DFT results

Sc11Se12 (Cmmm, orthorhombic) by r2SCAN meta-GGA -> shear modulus 47 GPa, elastic modulus (E) 117 GPa
Cu2AsS3 (Cmc21, orthorhombic), (110) surface by r2SCAN meta-GGA -> surface energy per unit area 0.16 J m-2
CaFe2O4-type MgAl2O4 by r2SCAN meta-GGA -> highest principal lattice thermal conductivity (LTC) at 600 K from an r2SCAN phonon BTE calculation 8.39 W/(m K)
Zr12Tl3Sn (Pmmm, orthorhombic) by r2SCAN meta-GGA -> bulk modulus K 103 GPa